tetragonal ZnAuTi<sub>4</sub> (P4/mmm), on the lattice of Ti4NiZn; DFT (PBEsol); DOS within ~0.2 eV of E<sub>F</sub>: 0.647 states/eV per atom; directionally averaged bare plasma frequency: 3.379 eV; unscreened plasma energy in the basal plane: 3.575 eV; Drude plasma frequency for light polarized along c: 2.948 eV; ρ<sub>0λ</sub> averaged over transport directions: 14.05 10⁻¹⁶ Ω m²; ρλ figure of merit for basal-plane transport: 12.43 10⁻¹⁶ Ω m²
monoclinic HgZn<sub>2</sub>CoMg<sub>2</sub> (C2/m), on the lattice of Mg2CoZn2Cu; r2SCAN+rVV10; DOS within ~0.2 eV of E<sub>F</sub>: 0.417 states/eV per atom
tetragonal ZnRh<sub>2</sub>Ir (I-4m2); DFT-LDA; DOS within ~0.2 eV of E<sub>F</sub>: 0.662 states/eV per atom; average band velocity magnitude at E<sub>F</sub>: 3.823 10⁵ m/s
orthorhombic AlGa<sub>2</sub>AsP<sub>4</sub> (Amm2); MS1; DOS within ~0.2 eV of E<sub>F</sub>: 0.200 states/eV per atom
tetragonal SnCdSe<sub>2</sub> (P4/mmm); MGGAC; DOS within ~0.2 eV of E<sub>F</sub>: 0.140 states/eV per atom
tetragonal CdGeBi<sub>2</sub> (I-42d), on the lattice of CdPbBi2; OFR2; DOS within ~0.2 eV of E<sub>F</sub>: 0.159 states/eV per atom
Pb3SiGe4 (R3m); HSE06 hybrid DFT; DOS within ~0.2 eV of E<sub>F</sub>: 0.262 states/eV per atom
Ga2Al2N3P (P3m1), +2.4% uniaxial strain along [1-100]; r2SCAN meta-GGA; DOS within ~0.2 eV of E<sub>F</sub>: 0.034 states/eV per atom; energy relative to the unstrained structure: 5.238 meV atom⁻¹; uniaxial tensile stress (negative in compression): 5.525 GPa
rhombohedral PtIr (R-3m); DFT (PBEsol); DOS within ~0.2 eV of E<sub>F</sub>: 1.313 states/eV per atom; average band velocity magnitude at E<sub>F</sub>: 4.921 10⁵ m/s; directionally averaged bare plasma frequency: 8.540 eV; unscreened plasma energy in the basal plane: 8.315 eV; Drude plasma frequency for light polarized along c: 8.973 eV; ρ<sub>0λ</sub> averaged over transport directions: 4.192 10⁻¹⁶ Ω m²
TaWTi2C4 (R3m); AM05; DOS within ~0.2 eV of E<sub>F</sub>: 0.349 states/eV per atom
tetragonal Ti<sub>4</sub>Ag (I4/mmm); DFT (PBEsol); DOS within ~0.2 eV of E<sub>F</sub>: 1.265 states/eV per atom
tetragonal Ni<sub>2</sub>Zr<sub>2</sub>Ca (I4/mmm), on the lattice of CaZr2Ir2; r2SCAN+rVV10; DOS within ~0.2 eV of E<sub>F</sub>: 0.707 states/eV per atom